{"formula": "Zn2CoWO6", "sg": "R3, no. 146", "xc": "r2SCAN+U", "principal EFG component Vzz at the Co site [×10²¹ V/m²]": 9.59, "ηQ(Co)": 0.00, "size of the Co NMR quadrupolar coupling CQ [MHz]": 97.4, "highest-frequency Co NQR line [MHz]": 20.9, "principal EFG component Vzz at the W site [×10²¹ V/m²]": 0.086, "ηQ(W)": 0.00}
{"formula": "Ba2Ca2P2S", "sg": "I4/mmm", "xc": "r2SCAN+rVV10", "principal EFG component Vzz at the Ba site [×10²¹ V/m²]": -14.2, "ηQ(Ba)": 0.00, "size of the Ba NMR quadrupolar coupling CQ [MHz]": 81.2, "highest-frequency Ba NQR line [MHz]": 40.6, "principal EFG component Vzz at the Ca site [×10²¹ V/m²]": -6.25, "ηQ(Ca)": 0.23}
{"formula": "Pd5TeSe12", "sg": "C2/m", "xc": "r2SCAN+rVV10", "principal EFG component Vzz at the Te site [×10²¹ V/m²]": 5.47, "ηQ(Te)": 0.04}
{"formula": "Fe2HBr8", "sg": "C2/m, no. 12", "xc": "r2SCAN+U+rVV10", "principal EFG component Vzz at the Fe site [×10²¹ V/m²]": 4.22, "ηQ(Fe)": 0.07, "principal EFG component Vzz at the H site [×10²¹ V/m²]": 0.50, "ηQ(H)": 0.28, "size of the H NMR quadrupolar coupling CQ [MHz]": 0.035, "highest-frequency H NQR line [MHz]": 0.028}
{"formula": "CuInF6", "sg": "R-3, no. 148", "xc": "r2SCAN meta-GGA", "principal EFG component Vzz at the Cu site [×10²¹ V/m²]": 0.084, "ηQ(Cu)": 0.00, "size of the Cu NMR quadrupolar coupling CQ [MHz]": 0.445, "highest-frequency Cu NQR line [MHz]": 0.223, "principal EFG component Vzz at the In site [×10²¹ V/m²]": -0.91, "ηQ(In)": 0.00}
{"formula": "BaAu3Si", "sg": "R3m", "xc": "r2SCAN meta-GGA", "principal EFG component Vzz at the Ba site [×10²¹ V/m²]": -3.83, "ηQ(Ba)": 0.00, "size of the Ba NMR quadrupolar coupling CQ [MHz]": 21.8, "highest-frequency Ba NQR line [MHz]": 10.9, "principal EFG component Vzz at the Si site [×10²¹ V/m²]": 1.47, "ηQ(Si)": 0.00}
{"formula": "V6CrFe", "sg": "Cmmm", "xc": "r2SCAN meta-GGA", "principal EFG component Vzz at the Cr site [×10²¹ V/m²]": 3.50, "ηQ(Cr)": 0.07, "size of the Cr NMR quadrupolar coupling CQ [MHz]": 12.7, "highest-frequency Cr NQR line [MHz]": 6.35, "principal EFG component Vzz at the Fe site [×10²¹ V/m²]": 0.84, "ηQ(Fe)": 0.73}
{"formula": "Fe5Pd6Cu", "sg": "Immm, no. 71", "xc": "r2SCAN meta-GGA", "principal EFG component Vzz at the Cu site [×10²¹ V/m²]": -1.14, "ηQ(Cu)": 0.80, "size of the Cu NMR quadrupolar coupling CQ [MHz]": 6.07, "highest-frequency Cu NQR line [MHz]": 3.34}